Simulation summary

At the DFT (PBEsol) level, tetragonal MoPt2Cu (space group P4/mmm) shows a C13 of 199.2 GPa, a C33 of 336.7 GPa, a C44 of 144.2 GPa, a Hill-averaged Poisson ratio of 0.294, a longitudinal wave velocity of the polycrystalline aggregate of 5.062 km s⁻¹ and a transverse acoustic velocity vT in polycrystalline form of 2.733 km s⁻¹.
According to DFT (PBEsol), tetragonal WPtNi2 (space group I-4m2) has a C13 of 230.2 GPa, a C33 of 439.5 GPa, a C44 of 150.9 GPa, a Hill-averaged Poisson ratio of 0.328, a longitudinal wave velocity of the polycrystalline aggregate of 5.234 km s⁻¹ and a transverse acoustic velocity vT in polycrystalline form of 2.647 km s⁻¹.
According to DFT (PBEsol), tetragonal Fe5Al4Si (space group P4/mmm) has a C13 of 144.7 GPa, a C33 of 305.8 GPa, a C44 of 154.4 GPa, a largest atomic spin magnetic moment of 0.765 μ_B, a Hill-averaged Poisson ratio of 0.253 and a longitudinal wave velocity of the polycrystalline aggregate of 7.667 km s⁻¹.
At the rVV10 level, trigonal TeAsCl (space group P3m1) shows a C13 of 22.80 GPa, a C33 of 44.46 GPa, a C44 of 19.35 GPa and a Hill-averaged Poisson ratio of 0.264.
According to DFT (PBEsol), hexagonal TaCrP (space group P-62m) has a C13 of 219.2 GPa, a C33 of 338.1 GPa, a C44 of 168.5 GPa, a largest atomic spin magnetic moment of 0.169 μ_B, a Hill-averaged Poisson ratio of 0.298 and a longitudinal wave velocity of the polycrystalline aggregate of 6.186 km s⁻¹.
According to DFT (PBEsol), hexagonal Li2Ba2SbBi (space group P-6m2) has a C13 of 19.92 GPa, a C33 of 42.43 GPa, a C44 of 26.80 GPa, a Hill-averaged Poisson ratio of 0.195, a longitudinal wave velocity of the polycrystalline aggregate of 3.410 km s⁻¹ and a transverse acoustic velocity vT in polycrystalline form of 2.100 km s⁻¹.
According to r2SCAN meta-GGA, tetragonal Hf4MnFe3 (space group P4/mmm) has a C13 of 38.42 GPa, a C33 of 324.3 GPa, a C44 of 74.49 GPa, a largest atomic spin magnetic moment of 0.809 μ_B, a Hill-averaged Poisson ratio of 0.128 and a longitudinal wave velocity of the polycrystalline aggregate of 3.986 km s⁻¹.
At the DFT (PBEsol) level, YTlGeBr6 (space group P312) shows a C13 of 11.80 GPa, a C33 of 13.82 GPa, a C44 of 7.14 GPa, a Hill-averaged Poisson ratio of 0.340, a longitudinal wave velocity of the polycrystalline aggregate of 2.279 km s⁻¹ and a transverse acoustic velocity vT in polycrystalline form of 1.122 km s⁻¹.
According to DFT (PBEsol), tetragonal CoNiCu3 (space group I4mm) has a C13 of 157.6 GPa, a C33 of 248.4 GPa, a C44 of 112.6 GPa, a largest atomic spin magnetic moment of 1.614 μ_B, a Hill-averaged Poisson ratio of 0.316 and a longitudinal wave velocity of the polycrystalline aggregate of 5.640 km s⁻¹.
According to DFT (PBEsol), trigonal CsLiTiF6 (space group P312) has a C13 of 15.68 GPa, a C33 of 41.29 GPa, a C44 of 11.47 GPa, a Hill-averaged Poisson ratio of 0.306, a longitudinal wave velocity of the polycrystalline aggregate of 3.528 km s⁻¹ and a transverse acoustic velocity vT in polycrystalline form of 1.865 km s⁻¹.
At the DFT (PBEsol) level, tetragonal Co4Pt4Ni (space group I4/mmm) shows a C13 of 204.9 GPa, a C33 of 329.7 GPa, a C44 of 143.0 GPa, a largest atomic spin magnetic moment of 1.839 μ_B, a Hill-averaged Poisson ratio of 0.317 and a longitudinal wave velocity of the polycrystalline aggregate of 5.008 km s⁻¹.
According to r2SCAN meta-GGA, Ti4MnCo5 (space group P4/mmm) has a C13 of 103.6 GPa, a C33 of 271.1 GPa, a C44 of 97.66 GPa, a largest atomic spin magnetic moment of 3.593 μ_B, a Hill-averaged Poisson ratio of 0.260 and a longitudinal wave velocity of the polycrystalline aggregate of 6.406 km s⁻¹.
According to DFT (PBEsol), hexagonal RbZnP (space group P6_3/mmc) has a C13 of 10.27 GPa, a C33 of 57.22 GPa, a C44 of 17.06 GPa, a Hill-averaged Poisson ratio of 0.218, a longitudinal wave velocity of the polycrystalline aggregate of 4.401 km s⁻¹ and a transverse acoustic velocity vT in polycrystalline form of 2.642 km s⁻¹.
At the DFT (PBEsol) level, rhombohedral BaIrNiZn (space group R3m) shows a C13 of 26.20 GPa, a C33 of 111.6 GPa, a C44 of 8.52 GPa and a Hill-averaged Poisson ratio of 0.353.
According to DFT (PBEsol), Sc2MnRh3 (space group P-3m1) has a C13 of 111.4 GPa, a C33 of 274.1 GPa, a C44 of 66.12 GPa, a largest atomic spin magnetic moment of 3.802 μ_B, a Hill-averaged Poisson ratio of 0.313 and a longitudinal wave velocity of the polycrystalline aggregate of 5.603 km s⁻¹.
According to DFT (PBEsol), trigonal CoAgAl2 (space group P-3m1) has a C13 of 85.83 GPa, a C33 of 251.5 GPa, a C44 of 60.01 GPa, a largest atomic spin magnetic moment of 0.667 μ_B, a Hill-averaged Poisson ratio of 0.296 and a longitudinal wave velocity of the polycrystalline aggregate of 5.740 km s⁻¹.